[r2SCAN+rVV10] polar orthorhombic (Pca21) ZrO2 with La on 12.5% of the cation sites and compensating vacancies on 3.12% of the O sites, with the dopants filling adjacent cation planes in turn, normal to the polar phase's b axis, stress-free, Zr28La4O62 cell, uniform polarization reversal with the polar and spacer layers swapping roles (remark: not checked against measurements): polarisation switching barrier = 38.9 meV per formula unit, relative energy of the reversed state (initial state = 0, dopants not redistributed) = 31.1 meV per formula unit, ferroelectric polarization Ps along c, half of the total reversal 2P_s = 37.9 μC cm⁻²